With BEEF-vdW, we obtain for ordered Y2NiAl0.25Ga0.75 [I4/mmm, tetragonal] a density of states within about 0.4 eV of the Fermi energy of 0.660 states/eV per atom.

Calculations on a neutral Ca vacancy defect (14-fold site) in Ca3Ga3Ni2 [P-1, triclinic] (32-site supercell) with r2SCAN yield a density of states within about 0.4 eV of the Fermi energy of 0.541 states/eV per atom.

With PBEsol, we obtain for a neutral As vacancy in NpAsSe [P4/nmm] (24-atom cell) a density of states within about 0.4 eV of the Fermi energy of 2.002 states/eV per atom, a spin polarization P close to the Fermi level of 90.98 % and a largest atomic spin magnetic moment of 3.405 μ_B.

Calculations on GeOsSc [P-62m, hexagonal] with HSE06 yield a density of states within about 0.4 eV of the Fermi energy of 0.163 states/eV per atom.